Relaxed structures from a DFT study of an O dangling bond (backed by one Si) near the interface of SiO2 on Si0.75Ge0.25(001) strained to Si

They can include metastable forms and reference structures, such as a clean host or a free molecule. Learned potentials proposed many of the starting structures, and made any amorphous part.

A reaction's end (Ge20H7O69Si113, charge +1), relaxed in r2SCAN:
209
Lattice="10.8886 0 0 0 10.8886 0 0.5327 0.1803 30.2467" pbc="T T T"
O 2.818 8.197 0.146
O 8.333 2.708 0.239
Si 4.406 4.122 0.636
Si 1.662 7.103 0.598
Si 3.938 9.317 0.634
Si 1.293 1.274 0.713
Si 7.254 1.567 0.76
Si 9.45 3.775 0.831
Si 7.457 7.376 0.759
Si 9.144 9.102 0.753
Si 2.817 5.418 1.847
Si 5.585 8.203 1.942
Si 2.835 0.039 1.976
Si 5.688 2.773 2.049
Si 8.331 5.523 1.963
Si 0.101 8.204 1.967
Si 8.293 10.852 2.094
Si 0.053 2.604 2.173
Si 4.223 1.407 3.325
Si 1.506 4.07 3.316
Si 4.209 6.777 3.26
Si 1.475 9.554 3.345
Si 7.007 4.152 3.394
Si 9.706 6.806 3.375
Si 6.855 9.552 3.408
Si 9.617 1.278 3.518
Si 2.882 2.762 4.709
Ge 5.54 5.448 4.741
Si 2.875 8.173 4.655
Si 8.302 8.188 4.708
Si 8.316 2.757 4.779
Ge 0.146 5.411 4.758
Ge 0.129 10.822 4.84
Ge 5.514 10.914 4.789
Ge 1.525 1.397 6.148
Ge 1.541 6.835 6.13
Ge 6.95 6.842 6.143
Si 4.159 9.503 6.139
Ge 6.937 1.412 6.176
Si 4.197 4.08 6.154
Si 9.668 4.061 6.178
Si 9.615 9.478 6.189
Si 5.553 2.759 7.549
Si 2.875 5.448 7.54
Si 8.309 5.432 7.519
Si 5.55 8.196 7.525
Si 11.009 8.155 7.53
Si 2.849 10.877 7.53
Si 8.299 10.888 7.545
Si 0.133 2.727 7.555
Si 4.19 1.384 8.871
Si 9.644 1.372 8.915
Si 1.519 4.07 8.893
Si 6.955 4.087 8.899
Si 4.211 6.833 8.908
Si 9.655 6.794 8.881
Si 1.482 9.517 8.886
Si 6.921 9.537 8.894
Si 8.298 8.165 10.222
Si 2.887 2.742 10.272
Si 8.305 2.749 10.29
Ge 5.578 5.442 10.29
Ge 11.008 5.406 10.268
Si 2.856 8.204 10.273
Ge 5.529 10.912 10.268
Ge 11.001 10.863 10.295
Si 9.601 9.477 11.645
Ge 1.539 1.373 11.683
Ge 6.896 1.419 11.701
Si 4.223 4.073 11.694
Si 9.661 4.068 11.702
Ge 1.519 6.795 11.669
Ge 6.977 6.834 11.701
Si 4.17 9.57 11.682
Si 11.045 2.727 13.047
Si 10.944 8.107 13.003
Si 5.555 8.24 13.003
Si 8.229 10.828 12.987
Si 2.916 5.44 13.07
Si 8.339 5.433 13.096
Si 2.866 10.905 13.138
Si 5.54 2.785 13.16
Si 9.61 1.299 14.248
Si 1.425 9.429 14.317
Si 1.562 4.065 14.409
Si 4.262 6.896 14.385
Si 6.882 9.533 14.429
Si 6.979 4.136 14.503
Si 9.654 6.805 14.493
Si 4.191 1.423 14.562
Si 10.904 10.761 15.571
Si 8.372 2.652 15.704
Si 2.8 8.166 15.729
Ge 11.097 5.423 15.818
Ge 5.772 5.743 15.844
Si 8.28 8.223 15.797
Si 3.033 2.979 15.942
Ge 5.59 10.926 15.911
O 1.083 0.881 16.309
Si 10.075 3.629 16.972
Si 4.219 4.6 17.084
Si 1.821 6.562 17.145
Si 3.964 9.629 17.104
Si 9.431 9.762 17.075
Si 7.314 1.158 17.163
Si 0.812 2.022 17.421
O 2.319 2.638 17.452
Ge 6.951 7.183 17.494
O 3.031 5.587 17.688
O 8.389 10.903 17.67
H 3.05 10.546 17.842
H 9.668 3.984 18.348
O 5.022 3.974 18.363
O 10.052 8.966 18.386
O 6.823 2.006 18.478
O 1.125 7.117 18.532
Si 5.364 8.579 18.596
O 11.21 1.248 18.766
Si 6.334 3.411 19.108
O 7.556 4.483 19.171
O 9.595 6.433 19.246
Si 10.639 7.684 19.172
Si 8.001 6.045 19.386
O 5.967 9.865 19.457
O 4.78 7.555 19.769
Si 10.918 1.274 20.336
O 5.847 3.131 20.618
H 1.511 5.368 20.582
O 9.345 1.262 20.741
O 11.06 8.173 20.668
O 0.693 2.664 20.879
Si 5.673 10.438 20.941
O 4.638 0.795 21.011
O 7.728 6.346 20.98
O 0.707 10.836 20.988
O 3.282 2.979 21.326
Si 4.631 7.708 21.368
Si 4.765 2.334 21.486
O 1.675 5.067 21.494
Si 10.926 9.487 21.606
O 7.045 10.993 21.557
O 3.072 7.359 21.732
Si 8.6 0.318 21.846
Si 1.807 3.311 21.806
O 5.018 9.218 21.802
O 9.344 9.766 21.824
O 5.498 6.646 22.211
Si 7.014 6.107 22.418
Si 2.385 6.221 22.605
O 7.006 4.545 22.869
O 5.244 2.509 23.017
O 0.762 9.215 23.017
O 8.752 0.996 23.293
O 1.388 3.126 23.322
O 3.402 5.242 23.342
O 1.264 6.73 23.599
O 7.675 6.971 23.613
Si 6.23 3.501 23.847
H 1.909 3.412 24.089
Si 0.611 8.114 24.186
O 9.973 7.783 24.465
O 7.219 2.574 24.714
Si 8.096 1.209 24.753
O 5.327 4.384 24.862
Si 3.905 5.119 24.895
Si 8.553 7.226 24.952
O 7.186 10.798 25.133
O 2.73 4.19 25.521
O 4.009 6.592 25.523
O 1.352 8.601 25.505
O 8.735 5.818 25.74
O 9.325 1.423 25.774
O 7.93 8.365 25.92
O 5.417 8.838 25.925
H 2.802 10.595 26.059
Si 6.862 9.565 26.152
O 0.75 2.695 26.381
Si 4.526 7.673 26.637
Si 2.124 9.443 26.663
Si 10.152 2.241 26.893
Si 2.021 3.569 26.855
O 9.35 3.618 27.211
Si 8.967 5.197 27.226
O 3.23 8.405 27.274
O 3.112 2.627 27.568
O 5.272 4.165 27.631
O 6.905 10.197 27.642
O 5.386 6.833 27.724
O 1.623 4.81 27.792
O 1.063 9.967 27.759
O 10.178 6.042 27.92
O 5.364 1.459 27.964
O 7.589 5.373 28.038
O 10.357 1.21 28.127
Si 4.564 2.832 28.252
Si 6.008 5.454 28.319
Si 6.145 0.249 28.725
Si 0.578 5.548 28.787
Si 11.02 10.775 28.813
O 9.91 9.758 29.416
O 1.383 6.749 29.503
O 5.095 10.209 29.534
H 7.707 7.327 29.569
O 7.222 0.951 29.692
O 4.416 3.136 29.832
O 10.919 4.458 29.833
O 5.751 5.381 29.92
H 2.345 2.403 29.971
O 0.987 0.332 30.1

A reaction's end (Ge20H7O69Si113, charge +1), relaxed in r2SCAN:
209
Lattice="10.8886 0 0 0 10.8886 0 0.5327 0.1803 30.2467" pbc="T T T"
O 2.824 8.213 0.125
O 8.334 2.724 0.235
Si 4.414 4.114 0.64
Si 1.672 7.114 0.575
Si 3.946 9.332 0.617
Si 1.308 1.345 0.742
Si 7.462 7.41 0.72
Si 9.152 9.155 0.702
Si 7.248 1.592 0.766
Si 9.426 3.802 0.859
Si 2.816 5.425 1.831
Si 0.099 8.229 1.927
Si 5.589 8.217 1.926
Si 2.847 0.066 1.962
Si 8.312 5.56 1.961
Si 5.692 2.791 2.066
Si 8.289 10.867 2.084
Si 10.921 2.632 2.197
Si 4.21 6.789 3.244
Si 4.224 1.421 3.329
Si 1.503 4.093 3.316
Si 1.474 9.573 3.318
Si 7.002 4.182 3.401
Si 9.705 6.838 3.356
Si 6.855 9.564 3.397
Si 9.603 1.29 3.523
Si 2.871 8.189 4.634
Si 2.877 2.778 4.705
Ge 0.141 5.439 4.747
Ge 5.53 5.468 4.744
Si 8.3 8.206 4.7
Ge 5.516 0.036 4.785
Si 8.308 2.777 4.779
Ge 0.128 10.832 4.829
Ge 1.519 1.412 6.142
Ge 1.538 6.857 6.119
Ge 6.947 6.86 6.138
Si 4.154 9.515 6.128
Ge 6.93 1.429 6.174
Si 4.188 4.095 6.152
Si 9.665 4.082 6.169
Si 9.611 9.494 6.183
Si 11.014 2.744 7.548
Si 5.543 2.773 7.545
Si 8.302 5.446 7.514
Si 2.865 5.465 7.532
Si 5.542 8.211 7.519
Si 11.003 8.169 7.523
Si 2.844 10.888 7.522
Si 8.293 10.903 7.539
Si 4.183 1.394 8.867
Si 9.637 1.386 8.908
Si 1.51 4.088 8.887
Si 6.946 4.099 8.892
Si 4.202 6.846 8.901
Si 9.65 6.807 8.875
Si 1.474 9.531 8.878
Si 6.914 9.551 8.887
Si 8.291 8.177 10.213
Si 2.875 2.752 10.262
Si 8.294 2.758 10.283
Ge 10.999 5.419 10.267
Ge 5.567 5.452 10.282
Si 2.845 8.215 10.265
Ge 5.525 10.925 10.267
Ge 10.99 10.873 10.288
Si 9.59 9.488 11.642
Ge 1.526 1.384 11.672
Ge 6.895 1.426 11.704
Si 4.213 4.08 11.684
Si 9.648 4.075 11.694
Ge 1.506 6.814 11.668
Ge 6.971 6.845 11.688
Si 4.158 9.58 11.673
Si 11.025 2.725 13.039
Si 10.93 8.124 13.01
Si 5.549 8.251 12.986
Si 8.23 10.836 12.997
Si 2.902 5.447 13.054
Si 8.326 5.44 13.086
Si 2.849 10.915 13.126
Si 5.528 2.789 13.152
Si 9.614 1.298 14.274
Si 1.406 9.459 14.323
Si 1.538 4.07 14.383
Si 4.257 6.902 14.356
Si 6.867 9.539 14.426
Si 6.97 4.138 14.491
Si 9.635 6.808 14.49
Si 4.177 1.423 14.551
Si 10.881 10.752 15.63
Si 8.353 2.654 15.708
Si 2.794 8.172 15.689
Ge 11.075 5.412 15.802
Ge 5.754 5.742 15.816
Si 8.243 8.21 15.798
Si 3.01 2.989 15.906
Ge 5.566 10.924 15.91
O 1.026 0.825 16.463
Si 10.053 3.627 16.978
Si 4.191 4.61 17.046
Si 1.802 6.577 17.094
Si 3.945 9.614 17.096
Si 9.379 9.735 17.098
Si 7.282 1.164 17.167
O 2.313 2.661 17.414
Si 0.808 2.05 17.494
Ge 6.91 7.163 17.482
O 3.016 5.612 17.63
O 8.355 10.906 17.666
H 3.026 10.531 17.825
O 4.991 3.971 18.316
H 9.61 4.004 18.333
O 1.088 7.21 18.416
O 9.965 8.957 18.432
O 6.78 2 18.485
Si 5.312 8.534 18.602
O 0.414 1.434 18.938
Si 6.266 3.401 19.109
O 9.57 6.383 19.146
Si 10.607 7.641 19.141
O 7.493 4.467 19.208
Si 7.983 6.024 19.351
O 5.909 9.803 19.492
O 4.709 7.487 19.734
Si 10.877 1.188 20.453
O 5.716 3.12 20.598
O 9.268 1.041 20.679
O 11.014 8.052 20.657
O 7.749 6.395 20.938
Si 5.599 10.327 20.992
O 0.669 10.689 20.954
O 4.655 0.745 21.09
O 0.5 2.446 21.335
Si 4.508 7.594 21.336
O 3.157 2.818 21.403
Si 4.685 2.302 21.508
Si 10.925 9.347 21.609
O 2.994 7.124 21.684
O 7.003 10.751 21.66
Si 8.566 0.137 21.837
O 1.496 4.822 21.844
O 4.828 9.128 21.78
O 9.351 9.616 21.918
Si 1.721 3.22 22.006
O 5.499 6.626 22.167
Si 7.021 6.129 22.36
Si 2.328 5.987 22.612
O 7.047 4.552 22.786
O 5.217 2.555 23.03
O 0.829 9.087 22.99
O 8.768 0.928 23.234
O 3.524 5.178 23.351
O 1.709 2.753 23.619
O 7.671 6.977 23.586
Si 6.277 3.533 23.785
O 1.412 6.648 23.76
H 2.608 2.816 23.965
Si 0.684 8.024 24.192
O 10.028 7.697 24.431
O 7.288 2.591 24.625
Si 8.121 1.211 24.669
O 5.477 4.434 24.873
Si 4.055 5.18 24.864
Si 8.576 7.234 24.899
H 0.987 2.7 25.073
O 7.22 10.841 25.15
O 4.147 6.661 25.464
O 1.321 8.617 25.536
O 2.933 4.283 25.632
O 9.396 1.456 25.664
O 8.708 5.837 25.731
O 7.997 8.404 25.871
O 5.479 8.893 25.974
H 2.847 10.569 26.034
O 0.847 2.754 26.091
Si 6.933 9.594 26.159
Si 4.599 7.695 26.63
Si 2.167 9.422 26.65
Si 10.176 2.261 26.791
Si 2.142 3.651 26.848
O 9.494 3.667 27.128
Si 8.972 5.226 27.201
O 3.275 8.384 27.256
O 3.071 2.604 27.615
O 5.231 4.149 27.632
O 5.442 6.82 27.711
O 6.995 10.228 27.652
O 1.485 4.746 27.77
O 1.155 9.974 27.784
O 5.351 1.434 27.933
O 10.141 6.09 27.938
O 10.567 1.294 27.998
O 7.593 5.259 28.023
Si 4.565 2.801 28.266
Si 6.014 5.422 28.308
Si 6.171 0.251 28.714
Si 0.532 5.574 28.802
Si 11.109 10.826 28.787
O 9.933 9.881 29.376
O 1.417 6.745 29.458
H 7.699 7.329 29.536
O 5.128 10.194 29.509
O 7.21 1.006 29.68
O 4.452 3.097 29.844
O 10.888 4.504 29.862
O 5.758 5.36 29.907
H 2.343 2.525 30.041
O 1.034 0.422 30.073

A reaction's end (Ge20H7O69Si113, charge +1), relaxed in r2SCAN:
209
Lattice="10.8886 0 0 0 10.8886 0 0.5327 0.1803 30.2467" pbc="T T T"
O 2.811 8.21 0.152
O 8.317 2.72 0.27
Si 1.649 7.109 0.548
Si 4.392 4.114 0.567
Si 3.939 9.332 0.588
Si 1.264 1.284 0.654
Si 7.242 1.568 0.747
Si 7.44 7.379 0.731
Si 9.133 9.11 0.701
Si 9.421 3.802 0.838
Si 2.812 5.42 1.818
Si 2.817 0.055 1.937
Si 0.082 8.209 1.944
Si 5.576 8.211 1.925
Si 5.657 2.778 2.03
Si 8.29 5.538 1.977
Si 8.295 10.85 2.086
Si 0.055 2.619 2.153
Si 4.193 6.783 3.225
Si 4.202 1.409 3.296
Si 1.5 4.083 3.29
Si 1.464 9.563 3.302
Si 6.97 4.154 3.376
Si 9.691 6.817 3.357
Si 6.849 9.555 3.386
Si 9.615 1.292 3.486
Si 2.861 8.179 4.642
Si 2.866 2.766 4.701
Ge 0.136 5.419 4.745
Ge 5.518 5.462 4.738
Si 8.291 8.194 4.711
Ge 5.501 0.032 4.772
Si 8.299 2.763 4.769
Ge 0.121 10.825 4.826
Ge 1.511 1.398 6.132
Si 4.182 4.086 6.138
Ge 1.528 6.838 6.111
Ge 6.935 6.843 6.132
Si 4.151 9.508 6.117
Ge 6.922 1.411 6.157
Si 9.657 4.068 6.156
Si 9.608 9.488 6.175
Si 5.542 2.765 7.548
Si 8.299 5.434 7.522
Si 2.861 5.452 7.542
Si 5.534 8.201 7.528
Si 11.002 8.159 7.533
Si 2.841 10.877 7.53
Si 8.286 10.893 7.547
Si 11.006 2.731 7.556
Si 4.179 1.388 8.861
Si 9.631 1.376 8.91
Si 1.508 4.073 8.885
Si 6.945 4.088 8.893
Si 4.197 6.835 8.902
Si 9.646 6.797 8.874
Si 1.476 9.518 8.881
Si 6.91 9.538 8.887
Si 8.287 8.164 10.23
Si 2.876 2.742 10.282
Si 8.292 2.749 10.305
Ge 5.569 5.445 10.3
Ge 10.999 5.41 10.281
Si 2.843 8.201 10.289
Ge 5.519 10.916 10.278
Ge 10.991 10.865 10.303
Si 9.592 9.476 11.647
Ge 1.527 1.374 11.683
Ge 6.882 1.421 11.708
Si 4.215 4.072 11.696
Si 9.651 4.068 11.707
Ge 1.508 6.793 11.682
Ge 6.972 6.834 11.704
Si 4.161 9.57 11.684
Si 10.929 8.106 13.027
Si 5.551 8.239 13.019
Si 8.217 10.825 12.999
Si 11.033 2.72 13.07
Si 2.907 5.431 13.088
Si 8.331 5.433 13.118
Si 5.533 2.789 13.182
Si 2.853 10.907 13.15
Si 9.595 1.292 14.26
Si 1.416 9.434 14.325
Si 1.55 4.056 14.424
Si 4.263 6.885 14.386
Si 6.879 9.531 14.443
Si 6.973 4.139 14.523
Si 9.643 6.801 14.518
Si 4.178 1.423 14.568
Si 10.892 10.757 15.606
Si 8.378 2.655 15.729
Si 2.801 8.161 15.716
Ge 11.087 5.407 15.846
Si 8.268 8.222 15.83
Ge 5.769 5.75 15.867
Ge 5.576 10.923 15.92
Si 3.022 2.973 15.973
O 1.062 0.923 16.274
Si 10.08 3.614 17.018
Si 4.208 4.604 17.11
Si 1.81 6.583 17.149
Si 3.952 9.619 17.1
Si 9.421 9.759 17.127
Si 7.293 1.167 17.177
Si 0.811 1.99 17.481
O 2.319 2.615 17.458
Ge 6.94 7.18 17.525
O 3.025 5.611 17.652
O 8.361 10.905 17.652
H 3.011 10.55 17.782
O 5.026 3.981 18.357
H 9.639 3.994 18.368
O 1.102 7.236 18.448
O 9.992 8.966 18.432
O 6.795 2.018 18.462
Si 5.33 8.574 18.629
O 11.193 1.152 18.755
Si 6.319 3.413 19.144
O 7.55 4.48 19.135
O 9.593 6.421 19.177
Si 10.632 7.678 19.204
Si 8.022 6.02 19.408
O 5.929 9.869 19.442
O 4.729 7.537 19.739
Si 10.946 1.239 20.371
O 5.855 3.129 20.634
O 9.346 1.164 20.707
O 11.03 8.14 20.688
O 0.705 2.617 20.827
O 4.668 0.811 20.998
O 7.761 6.326 20.98
Si 5.637 10.421 20.958
O 0.72 10.768 20.976
O 3.265 2.993 21.211
Si 4.526 7.674 21.361
Si 4.697 2.363 21.484
O 1.584 4.949 21.613
Si 10.951 9.449 21.65
O 7.055 10.862 21.559
O 3.009 7.26 21.696
O 4.904 9.207 21.749
Si 8.603 0.262 21.845
Si 1.78 3.309 21.872
O 9.374 9.728 21.911
O 5.521 6.694 22.155
Si 7.001 6.122 22.414
Si 2.322 6.037 22.533
O 6.97 4.571 22.879
O 5.237 2.51 23.005
O 0.811 9.155 23.038
O 8.719 1.012 23.26
O 1.609 2.832 23.347
O 3.524 5.279 23.306
O 7.677 6.996 23.598
O 1.367 6.677 23.669
Si 6.193 3.51 23.845
H 10.46 3.714 23.872
H 9.786 4.028 23.972
Si 0.674 8.028 24.187
O 10.02 7.711 24.462
Si 8.095 1.245 24.72
O 7.215 2.599 24.709
Si 3.923 5.163 24.848
O 5.321 4.359 24.909
Si 8.575 7.229 24.92
O 7.195 10.833 25.139
O 4.133 6.647 25.471
O 2.747 4.405 25.628
O 1.323 8.574 25.551
O 8.673 5.826 25.746
O 9.324 1.43 25.755
O 7.978 8.391 25.893
O 5.456 8.891 25.968
H 2.802 10.585 26.043
Si 6.913 9.587 26.133
O 0.764 2.705 26.379
Si 4.568 7.69 26.613
Si 2.144 9.423 26.645
Si 10.17 2.253 26.842
Si 2.043 3.588 26.792
O 9.354 3.615 27.221
Si 8.97 5.193 27.198
O 3.265 8.404 27.275
O 3.148 2.617 27.487
O 5.336 4.159 27.641
O 5.417 6.852 27.737
O 6.978 10.201 27.65
O 1.122 9.959 27.802
O 1.633 4.697 27.909
O 10.204 6.036 27.876
O 5.396 1.461 27.958
O 10.363 1.211 28.098
O 7.633 5.383 28.095
Si 4.575 2.834 28.186
Si 6.04 5.468 28.297
Si 6.174 0.245 28.685
Si 0.578 5.54 28.758
Si 11.021 10.78 28.767
O 9.9 9.757 29.384
O 1.378 6.765 29.473
H 7.688 7.317 29.549
O 5.117 10.208 29.512
O 7.22 0.936 29.71
O 4.392 3.131 29.79
H 2.314 2.393 29.894
O 10.871 4.555 29.893
O 5.754 5.39 29.916
O 0.916 0.331 30.126
